First-principles data

| Formula | Symmetry | System | experiment | Method | Remark | Result |
|---|---|---|---|---|---|---|
| MnCoNi2 | No. 216 | - | - | LDA | doubtful: it includes the strain energy of another functional's geometry | heat of formation 0.2 eV atom⁻¹ |
| Zr3CN2 | No. 12 | - | - | rSCAN | - | density of states within about 0.4 eV of the Fermi energy 0.282 states/eV per atom |
| B2NP | Pmm2 | at 1.5 GPa | - | LDA | doubtful | directionally averaged hole effective mass (harmonic mean) 0.472 m₀ |
| BaSnZrNbO6 | No. 99 | - | - | PBE | - | heat of formation -2.6 eV atom⁻¹ |
| WSnS4 | No. 51 | - | - | LDA | doubtful: it includes the strain energy of another functional's geometry | heat of formation -0.5 eV atom⁻¹ |
| GeTe | No. 186 | - | GeTe (amorphous): optical gap 0.5 eV (300 K, photon energy where absorption coefficient is 100 cm-1, optical absorption) | r2SCAN | - | calculated electronic band gap 0.5 eV |
| InGa3Se3S | P3m1 | - | - | SevenNet-l3i5+D3(BJ) (machine-learned potential) | - | C44 5.30 GPa |
| LiSbSe2 | - | sheet, biaxially strained in plane by +2% | - | PBEsol | - | strain energy per atom 7.171 meV atom⁻¹; mean in-plane 2D stress (positive = tensile) 2.821 N/m |
| Sr2HfTiO6 | I4/m | - | - | mBJ | doubtful | directionally averaged hole effective mass (harmonic mean) 2.232 m₀ |
| beta-NaS | - | - | - | HSE06 | - | calculated electronic band gap 2.4 eV |
| YInGa2O6 | No. 164 | (0001) plane strained biaxially by +3%, remaining dimensions unchanged | - | LDA | - | conduction-band effective mass 0.28 m₀ |
| Ge2SSe | - | sheet, -1.2% biaxial strain in its plane | - | PBE | - | calculated electronic band gap 1.2 eV |
| W2C | No. 162 | (0001) biaxial strain, ε = -0.75% | unstrained W2C (orthorhombic, Pbcn): band gap 0 eV (metallic, no gap) | WC | - | calculated electronic band gap 0.0 eV |
| NaSb | P21/c | - | band gap 0.82 eV | PBE | - | calculated minimum direct band gap 0.586 eV |
| GeSi4C | No. 156 | (0001) biaxial strain, ε = +1% | - | PBEsol | - | lattice strain perpendicular to the (0001) planes -0.474 % |
| AlGa3O6 | R3 | +3% biaxial strain in the (0001) plane, other dimensions held | - | GFN1-xTB (tight binding) | - | strain energy per atom 19.29 meV atom⁻¹; average of the two in-plane principal stresses (tension taken as positive) 9.331 GPa |
| Hf3SiO8 | No. 10 | - | - | PBEsol | - | crystallographic density Dx 8.530 g/cm^3; nearest-neighbor distance averaged over all atoms 1.946 Å; lattice parameter a 4.641 Å; unit-cell edge length b 3.104 Å; cell length c 9.349 Å; angle β between the conventional lattice vectors a and c 91.38 degrees |
| ordered Sn0.75Ge0.25O2 | No. 47 | (001) plane strained biaxially by -1.5%, remaining dimensions unchanged | - | PBEsol | - | nearest-neighbor distance averaged over all atoms 1.973 Å; smallest first-neighbour distance of germanium 1.902 Å; distance from Ge to its farthest first-shell neighbor 1.969 Å |
| ScAlO3 perovskite | Pnma | - | - | PBE | without LO-TO splitting | highest phonon wavenumber at q = 0 (without LO–TO splitting) 691 1/cm |
| WFe | No. 65 | (001) biaxial strain, ε = -2.4% | - | MACE-MPA-0 (machine-learned potential) | - | strain energy per atom 23.83 meV atom⁻¹; average of the two in-plane principal stresses (tension taken as positive) -12.16 GPa |
| LiSr3NbO6 | R-3c | - | - | r2SCAN+D3(BJ) | - | G_VRH 53.59 GPa; isotropic Young's modulus in the Voigt–Reuss–Hill (VRH) scheme 137.3 GPa; C11 193.7 GPa; C12 84.10 GPa; C13 49.94 GPa |
| In4Ga2P3Sb3 | No. 8 | - | - | PBEsol | - | smallest first-neighbour distance of gallium 2.389 Å; distance from Ga to its farthest first-shell neighbor 2.673 Å |
| Pt3Ni3Si2 | Pmmm | - | - | PET-OMat-S (machine-learned potential) | - | volume 13 Å^3/atom |
| PbLa2TiO6 | R-3 | - | - | PBEsol | - | directionally averaged hole effective mass (harmonic mean) 0.813 m₀ |